| crystal | space group | theory | energy of formation [eV per atom] |
|---|---|---|---|
| Rb6CoGe2O8 | P-1, no. 2 | PBE+U | -1.91 |
| In2TeP | Imma, no. 74 | r2SCAN | -0.12 |